AsCrFe(1 0 0) slab (P4/nmm, tetragonal), 8.9 Å slab by DFT-PBEsol (remark: doubtful) => work function 4.5 eV
MoS4Sn, ultrathin sheet by DFT-PBE => work function 5.9 eV
CoNi2Si6 (I4/mmm), (100) surface, 7.6 Å film by DFT (r2SCAN) => work function 5.0 eV
CN2NbTi2(10-10) slab (P-3m1, trigonal), 5.3 Å slab by DFT-PBE => work function 3.9 eV
B2 ScAg (Pm-3m), (110) surface, 12.2 Å film by DFT-PBEsol => work function 3.7 eV
TiSiGe (Fdd2), (100) surface, 4.9 Å film by DFT (r2SCAN) => work function 4.8 eV
Mn3Ga (P63/mmc), (0001) surface, 8.1 Å film by DFT (LDA) => work function 5.1 eV
Pd2Sb2Y(1 0 0) slab (P4/nmm, tetragonal), 8.9 Å slab by DFT-PBE => work function 4.1 eV